Simulation summary

* LaTeCl in Pnma, #62: HSE06 hybrid DFT calculated lowest direct bandgap 1.54 eV
* magnesium-doped c-GaN grown at 1200 °C (anion share 1) with a doping level of 10^17 cm⁻³: r2SCAN EF at 300 K 0.184 eV